DFT results

Compound, Space group, Functional, Remark, Result
V2PtGa, "P4/mmm, No. 123", MACE-MPA-0 (machine-learned potential), -, elastic constant C44 96.95 GPa; Poisson's ratio (Hill average) 0.338
Sc2NiGa3, "P3m1, No. 156", MACE-MPA-0 (machine-learned potential), -, elastic constant C44 59.12 GPa; Poisson's ratio (Hill average) 0.253; longitudinal speed of sound in a polycrystal 5.069 km/s; transverse speed of sound in a polycrystal 2.916 km/s; elastic Debye temperature 374.3 K
CdNiC2O6, "R-3, No. 148", DFT-PBEsol, -, elastic constant C44 44.23 GPa; largest spin moment on one atom 1.595 μB; Poisson's ratio (Hill average) 0.320; longitudinal speed of sound in a polycrystal 6.253 km/s; transverse speed of sound in a polycrystal 3.218 km/s; elastic Debye temperature 497.8 K
Zr5MoN6, "P-6m2, No. 187", SevenNet-l3i5 (machine-learned potential), -, elastic constant C44 111.9 GPa; Poisson's ratio (Hill average) 0.315; longitudinal speed of sound in a polycrystal 7.582 km/s; transverse speed of sound in a polycrystal 3.940 km/s; elastic Debye temperature 574.9 K
Ta2CoAl3, "R-3m, No. 166", EAM (force field), doubtful: it relaxed to a cell whose proportions differ from the given one's by over 8%, elastic constant C44 34.60 GPa; Poisson's ratio (Hill average) 0.368; longitudinal speed of sound in a polycrystal 4.489 km/s; transverse speed of sound in a polycrystal 2.050 km/s; elastic Debye temperature 273.1 K
BaGa2PbO6, "R-3, No. 148", MACE-MPA-0 (machine-learned potential), -, elastic constant C44 17.86 GPa; Poisson's ratio (Hill average) 0.334; longitudinal speed of sound in a polycrystal 4.778 km/s; transverse speed of sound in a polycrystal 2.385 km/s; elastic Debye temperature 314.7 K
IrPt4, I4/m, PET-OMat-S (machine-learned potential), -, elastic constant C44 90.72 GPa; Poisson's ratio (Hill average) 0.372; longitudinal speed of sound in a polycrystal 4.051 km/s; transverse speed of sound in a polycrystal 1.828 km/s; elastic Debye temperature 246.7 K
ordered Hf0.5Ti0.5Ag, "P4mm, No. 99", PET-MAD-S 1.6 (machine-learned potential), -, elastic constant C44 82.78 GPa; Poisson's ratio (Hill average) 0.329; longitudinal speed of sound in a polycrystal 4.335 km/s; transverse speed of sound in a polycrystal 2.189 km/s; elastic Debye temperature 277.9 K